Simulation summary

| crystal | case | method | remark | Δε$_{soft}$/ε$_{ion}$ along b |
|---|---|---|---|---|
| rock-salt MgO with 2 Be for Mg in 16 formula units | one quasi-random cell, (111) film at +2% biaxial strain, space group P1, pseudocubic axes a ≤ b ≤ c | LDA | the same calculation in r2SCAN+rVV10 missed its lab check; r2SCAN+rVV10 missed a lab check of how strain shifts anatase's soft mode | 0.22 |
| SrHfO$_3$ (perovskite, 8 f.u. cell, 1 Y in place of Hf, 1 F in place of O) | most stable configuration found, fully relaxed, P1 symmetry, pseudocubic a ≤ b ≤ c | LDA | the same calculation in r2SCAN+rVV10 missed its lab check | 0.17 |